Computed values

[DFT (PBEsol)] Cl6SiZn (R-3, rhombohedral): hole effective mass (harmonic mean over directions) = 1.367 m_e